Calculated properties

## Rb2PbPuBr8 in P2/m
r2SCAN+rVV10 results
E above hull: 98 meV per atom
E$_{coh}$: 3.23 eV/atom
ρ$_{calc}$: 4.46 g/cm3
formation enthalpy with spin-orbit coupling: -1.525 eV/atom

## Ba$_2$Zr$_3$S$_8$ in C2/m, no. 12
r2SCAN+rVV10 results
Pugh's ratio B/G: 3.74
longitudinal acoustic velocity: 4.38 km/s
shear sound velocity: 1.95 km/s
Debye sound velocity v$_D$: 2.20 km/s
θ$_D$: 217 K
minimum lattice thermal conductivity: 0.51 W/m·K

## TaTeSe in P3m1, no. 156
r2SCAN+rVV10 results
Fermi-level DOS including spin-orbit effects: 0.63 per eV per atom

## Ba$_2$SrI$_6$ in P$\bar{6}$2m, no. 189
r2SCAN shifted to the HSE06 gap + SOC results
direct absorption edge (α = 1 μm⁻¹): 4.33 eV
computed excess of the optical onset over the energy gap: 0.96 eV
direct absorption edge (α = 10 μm⁻¹): 4.99 eV
direct optical absorption coefficient α at λ = 589 nm: 0.00 per μm
η$_{max}$ of an ideal 0.5 μm thick solar cell (direct transitions only): 0.3 %

## Y$_5$Sn$_3$ in P6$_3$/mcm, no. 193
DFT (r2SCAN) results
average Bader volume of Y: 20.4 Å^3
average Bader volume of Sn: 42.3 Å^3

## AgZnCo$_2$F$_8$ in Cmmm, no. 65
r2SCAN+U results
formation enthalpy: -2.14 eV/atom

## C$_{32}$H$_{20}$N$_4$ in P$\bar{1}$, no. 2
r2SCAN+rVV10 results
nearest-neighbour bond length d(C–H): 1.08 Å
nearest-neighbour bond length d(C–N): 1.16 Å
NN C–C separation: 1.38 Å

## C$_{26}$H$_{36}$N$_2$O$_4$ in P$\bar{1}$, no. 2
r2SCAN+rVV10 shifted to the HSE06 gap results
direct absorption edge (α = 1 μm⁻¹): 3.49 eV
computed excess of the optical onset over the energy gap: 0.00 eV
direct absorption edge (α = 10 μm⁻¹): 3.58 eV
direct optical absorption coefficient α at λ = 589 nm: 0.00 per μm
η$_{max}$ of an ideal 0.5 μm thick solar cell (direct transitions only): 1.3 %